PET-OMat-S (machine-learned potential) predicts that LaPtNiGa (R3m) has a formation energy from the elements of -0.8 eV atom⁻¹.